First-principles data

Calculations on MnFe₂PtNi₂ in P4mm, tetragonal with HISS (remark: not the ground state) yield a computed band gap of 0.00 eV.